Compound & Space group & Case & Theory & Distance between the Hf-O neighbours that the load stretches most (at 0% shear strain) [Å] & Distance between the Hf-O neighbours that the load stretches most (at 1.4% shear strain) [Å] & Distance between the Hf-O neighbours that the load stretches most (at 3.5% shear strain) [Å] & Distance between the Hf-O neighbours that the load stretches most (at 5.2% shear strain) [Å] & Distance between the Hf-O neighbours that the load stretches most (at 6.1% shear strain) [Å] & Distance between the Hf-O neighbours that the load stretches most (at 7% shear strain) [Å] \\
\hline
HfO2 & Pca21 & polar orthorhombic structure, axes b < c < a, in shear on (001) along [100], other stresses relaxed & r²SCAN & 2.235 & 2.253 & 2.290 & 2.331 & 2.361 & 2.399 \\